First-principles data

GaN3ScY (P3m1, No. 156) was studied in PBEsol, where its formation energy equals -1.30 eV atom⁻¹.

Within PBEsol, MgLaYO4 (I4mm) (on the lattice of MgLaScO4) is found to have an orientationally averaged effective hole mass (harmonic average) of 2.141 m0.

wurtzite LiBr (P63mc) was studied in PBE (remark: doubtful: it includes the strain energy of another functional's geometry), where its energy difference ΔE vs. the rock salt (B1) structure equals -29.42 meV per atom.

Within PBE+U, CaCr2O9Ti2 (Pmmn, No. 59) is found to have a computed k-mesh bandgap (can be wider than the actual bandgap, values under 0.1 eV given as 0) of 0.76 eV.

Bi2Ni3O9Sb (C2/m, No. 12) was studied in PBE+U, where its formation energy equals -1.36 eV atom⁻¹.

Within PW91, Al3As2N (I-4m2, No. 119) is found to have a cell volume per atom of 18.2 Å³/atom.

Ge2SiSn3 (Imm2, No. 44) was studied in revTPSS, where its computed energy band gap equals 0.00 eV.

HfIP (P3m1, No. 156) was studied in PET-MAD-S 1.6+D3(BJ) (machine-learned potential), where its bulk elastic modulus equals 30 GPa.

Within PBEsol, CuAu-ordered GaInP2 is found to have a computed energy band gap of 0.91 eV. Measurements on GaInP2 (phase not stated) find a band gap of 1.83 eV (p-type layer in tandem cell).

Hf2O8SiZr (R3m, No. 160) (at the lattice parameters of Hf2ZrTiO8) was studied in r²SCAN, where its orientationally averaged effective hole mass (harmonic average) equals 1.465 m0.

Within PBE, Li2MoO6Zr (R3, No. 146) is found to have a computed energy band gap of 2.63 eV.

Within LDA, Bi2Tl (P6/mmm, No. 191) is found to have a C13 of 20.84 GPa, a C33 of 98.07 GPa, a C44 of 11.48 GPa, a Hill-averaged Poisson ratio of 0.385, a polycrystalline longitudinal sound velocity of 2.428 km s⁻¹ and a transverse elastic wave velocity in the polycrystal of 1.050 km s⁻¹.

Within r²SCAN, molybdenum diboride (P63/mmc, No. 194) (+1.5% [1-100] uniaxial strain) is found to have a near-Fermi-level density of states (DOS, window half-width ≈ 0.4 eV) of 0.271 states/eV per atom, an elastic strain energy of 3.375 meV per atom and an applied uniaxial stress (σ > 0 for tension) of 7.843 GPa.

Within PBE, a 2D sheet of Hf2SSe3 (+0.8% uniaxial strain along the shortest lattice vector) is found to have a computed Eg (direct) of 0.797 eV.

GeSSeSn (P3m1, No. 156) was studied in PBEsol, where its cell volume per atom equals 23.8 Å³/atom.

ZrHf2NbN4 (Cmmm) (-2.4% uniaxial strain along [010]) was studied in PBEsol, where its near-Fermi-level density of states (DOS, window half-width ≈ 0.2 eV) equals 0.359 states/eV per atom, its elastic strain energy equals 13.86 meV per atom and its applied uniaxial stress (σ > 0 for tension) equals -16.89 GPa.

Sr4Bi2PN (Amm2) was studied in PET-MAD-S 1.6 (machine-learned potential), where its formation energy equals -0.86 eV atom⁻¹.

Within r²SCAN, IrPtSi2 (Pmn21, No. 31) (under uniaxial strain of +1% in the [100] direction, other dimensions fixed) is found to have a computed energy band gap of 0.00 eV.

B20 osmium monosilicide ((111)-plane biaxial strain: -1%) was studied in GW (G0W0@PBE), where its computed energy band gap equals 0.80 eV. In the lab, unstrained OsSi (P213) shows a band gap of 0.34 eV (direct).

AlBiSb2 (P-4m2, No. 115) was studied in PBE, where its formation energy equals 0.10 eV atom⁻¹.

Within PBE+U, Cr3O8PrSr2 (P4/mmm, No. 123) is found to have a formation energy of -2.78 eV atom⁻¹.

Within PBEsol, LiPdPt3 (P21/m, No. 11) is found to have a volumetric mass density of 16.23 g cm⁻³, a mean nearest-neighbour (NN) spacing of 2.678 angstrom, a unit-cell edge length a of 4.663 angstrom, a lattice constant b of 2.717 angstrom, a cell length c of 11.40 angstrom and a conventional unit-cell parameter β of 98.30 deg.

simple cubic selenium (Pm-3m, No. 221) was studied in PET-OMat-S (machine-learned potential), where its polycrystalline longitudinal sound velocity equals 3.277 km s⁻¹, its transverse elastic wave velocity in the polycrystal equals 0.847 km s⁻¹ and its Debye temperature ΘD from the average sound velocity equals 101.5 K. Experimentally, Se (amorphous) has a longitudinal speed of sound of 1.83 km/s and a transverse speed of sound of 0.96 km/s (290 K). Experimentally, Se (phase not stated) has a Debye temperature of 150 K (low-temperature value).

Within PBE, Li2O6SbTa (R3, No. 146) is found to have a static dielectric constant of 25.9.